DFT results

Within PBEsol, the (10-10) face of Al₂CuRu₃ (space group P-3m1) (7.3-Å-thick slab) is found to have a density of states within about 0.2 eV of the Fermi level of 0.736 states/eV per atom.